First-principles data

[r2SCAN] Al3Co2Ti3 (P-62m, #189): formation energy = -0.45 eV/atom
[r2SCAN] CCuPS (R3m, #160): formation energy = 0.46 eV/atom
[r2SCAN] Hg3PbTe4 (R3m, #160): formation energy = -0.20 eV/atom
[optB88-vdW] Ir3Re2Zn (P4/mmm, #123) (remark: doubtful: it includes the strain energy of another functional's geometry): formation energy = -0.21 eV/atom
[SevenNet-0 (machine-learned potential)] Gd3OTi (P-4m2, #115): formation energy = -1.04 eV/atom
[HSE06] MoRhTa6W4 (Imm2, #44): formation energy = -0.24 eV/atom
[r2SCAN] F6MnTl2 (P-3m1, #164): formation energy = -2.48 eV/atom
[LDA] Ti3Co3Si2Ge (P-6): formation energy = -0.83 eV/atom
[HSE06] Al4GaP4Sb (R3m, #160) (remark: doubtful: it includes the strain energy of another functional's geometry): formation energy = -0.54 eV/atom
[PBEsol] GeHf3O (Cmcm, #63): formation energy = -1.48 eV/atom
[WC] In2Mg3Sn3 (Immm, #71) (remark: doubtful: it includes the strain energy of another functional's geometry): formation energy = -0.13 eV/atom
[PBEsol] BaO6SrTaZr (P4/nmm, #129): formation energy = -3.17 eV/atom
[r2SCAN] Ni5Au (P4/mmm): formation energy = 0.10 eV/atom
[r²SCAN+SOC] Ag7Al (Fmmm, #69): formation energy = -0.02 eV/atom
[r²SCAN+rVV10] Cl3F3GeSi (C2/m, #12): formation energy = -1.87 eV/atom
[r²SCAN-L] TiCo7 (Fm-3m) (remark: doubtful: it includes the strain energy of another functional's geometry): formation energy = -0.07 eV/atom
[MACE-MPA-0 (machine-learned potential)] In4Se7Sn (P-3m1, #164) (remark: doubtful: it includes the strain energy of another functional's geometry): formation energy = -0.48 eV/atom
[r2SCAN] CaCu2GeS2Se2 (C2, #5): formation energy = -0.80 eV/atom
[SevenNet-0+D3(BJ) (machine-learned potential)] Li3RbS2 (C2/m, #12): formation energy = -1.35 eV/atom
[r2SCAN] FePPdPt4 (P4/mmm, #123): formation energy = -0.40 eV/atom
[PBEsol] CoMgO2 (P4/mmm, #123) (remark: not the ground state): formation energy = -1.64 eV/atom
[BLYP] AgBiSeTe (R-3m, #166) (remark: doubtful: it includes the strain energy of another functional's geometry): formation energy = -0.10 eV/atom
[SevenNet-0 (machine-learned potential)] CuO2F (C2221): formation energy = -0.64 eV/atom
[OFR2] MgPb2SnTe4 (R-3m, #166) (remark: doubtful: it includes the strain energy of another functional's geometry): formation energy = -0.50 eV/atom
[r2SCAN] Al4C4LiNa3 (P-6m2, #187): formation energy = 0.09 eV/atom
[r²SCAN+rVV10] IrMnRhV (Pmmm, #47) (remark: doubtful): formation energy = -0.46 eV/atom
[r2SCAN] F30O6S7 (R-3, #148) (remark: doubtful: it includes the strain energy of another functional's geometry): formation energy = -1.60 eV/atom
[r2SCAN] AsBiPbS5 (P-1, #2): formation energy = -0.35 eV/atom
[WC] Ag3AuCa (I4mm, #107) (remark: doubtful: it includes the strain energy of another functional's geometry): formation energy = -0.24 eV/atom
[PET-OMat-S (machine-learned potential)] Ge3PbSe2Te2 (Fmm2, #42): formation energy = -0.19 eV/atom
[BLYP+D3] Mg4O8SiSn (P3m1, #156): formation energy = -2.68 eV/atom
[PET-OMat-S (machine-learned potential)] Sr2CoPd3Ga4 (P-4m2) (remark: doubtful: it relaxed to a cell whose proportions differ from the given one's by over 8%): formation energy = -0.58 eV/atom